{"compound": "gehlenite Ca₂Al₂SiO₇", "method": "r2SCAN meta-GGA", "ab-plane hole mass [m_0]": 8.3, "c-axis hole effective mass [m_0]": 3.1}
{"compound": "C14H10O4Sn", "space_group": "P-1", "method": "r²SCAN+rVV10", "effective hole mass 3° away from the [101] direction [m_0]": 3.4, "effective hole mass 23° away from the [10−1] direction [m_0]": 9.3, "m_h* (5° from b*) [m_0]": 29}
{"compound": "C13H15NOS2", "space_group": "P21", "method": "r²SCAN+rVV10", "hole effective mass along [010] [m_0]": 29}
{"compound": "K2SrHfTe4", "space_group": "P2/m", "method": "r²SCAN+rVV10", "hole effective mass along [010] [m_0]": 0.19, "m_h* along a [m_0]": 0.70, "hole effective mass perpendicular to the ab plane [m_0]": 2.1}
{"compound": "monoclinic K₂Cu₂PdBr₆", "space_group": "C2/m", "method": "r²SCAN+rVV10", "valence-band hole effective mass at an angle of 10° to a [m_0]": 2.4, "hole effective mass along [010] [m_0]": 2.8, "hole effective mass at 10° from the c* axis [m_0]": 12}
{"compound": "alpha-Hg₂Te₂O₇", "method": "r2SCAN meta-GGA", "effective hole mass 2° away from the [101] direction [m_0]": 5.5, "hole effective mass along [10−1] [m_0]": 10, "hole effective mass along [010] [m_0]": 10}
{"compound": "Cs2SnSb2", "space_group": "Ibam", "method": "r²SCAN+rVV10", "c-axis hole effective mass [m_0]": 0.61, "hole effective mass along [010] [m_0]": 1.1, "m_h* along a [m_0]": 1.4}
{"compound": "monoclinic GdTmCl₆", "space_group": "C2", "method": "r²SCAN+rVV10", "hole effective mass at 3° from the c* axis [m_0]": 0.83, "valence-band hole effective mass at an angle of 3° to a [m_0]": 4.1, "hole effective mass along [010] [m_0]": 4.3}